DFT results

When Cr substituting for Ge in Hf3Ge2 in P4/mbm (1 in 12) is calculated with DFT-PBEsol, the N(E) within ~0.4 eV of EF is 0.681 states/eV per atom.

When nitrogen replacing sulfur (site 5 of 5) in Cd4Zn2S5Te in P1 (1 in 10) is calculated with r2SCAN+D4, the computed energy gap between occupied and unoccupied states is 0.000 eV.

When a neutral gallium-site vacancy (site 1 of 3) in Ca2Pt3CuGa4 in P-4m2 (30-atom cell, from the pure elements) is calculated with PET-OMat-S (machine-learned potential), the formation energy is 1.6 eV.

When Ca3Y3P3TeS2 in Cm is calculated with DFT-HSE06, the calculated density is 3.772 g/cm^3, the avg. NN distance rNN is 2.806 angstrom, the a-axis lattice constant is 7.102 angstrom, the unit-cell parameter b is 12.29 angstrom, the cell parameter along the c axis is 7.177 angstrom and the cell angle beta (conventional cell) is 109.3 degrees.